Formula & Space group & Theory & Result \\
\hline
Te$_{2}$W$_{3}$ & I4/mmm, No. 139 & optB86b-vdW & net moment 0.0 μB/atom \\
N$_{3}$O$_{2}$Zr$_{8}$ & R$\bar{3}$m, No. 166 & r²SCAN & energy of formation -1.7 eV/atom \\
Bi$_{2}$S$_{4}$Sr$_{3}$Te$_{2}$ & R$\bar{3}$m, No. 166 & vdW-DF-cx & net moment 0.0 μB/atom \\
PdPtTe3 & R-3m & r2SCAN+rVV10 & bulk modulus 66 GPa \\